Formula  Space group  System  Method  Remark  Result
Au2CrO2  P-3m1  +0.5% biaxial strain in the (0001) plane  DFT (PBEsol)  -  degree of spin polarisation around EF 86.36 %; maximum site-projected spin moment 2.291 μ_B; E_strain 0.514 meV atom⁻¹; direction-averaged in-plane stress σip (positive for tension) 1.411 GPa
FeIr7  Fm-3m  -  SCAN  not the ground state  degree of spin polarisation around EF -0.85 %; maximum site-projected spin moment 3.480 μ_B